Calculated properties

Within DFT (r2SCAN), the Sc-Cd compound ScCd₁₅ (P4/mmm) is found to have a magnetic moment per atom of 0.00 μ_B/atom.

Ge1 Mn7 Mo8 O48 Sr16 (P-1) was studied in r²SCAN+U, where its magnetic moment per atom equals 0.06 μ_B/atom.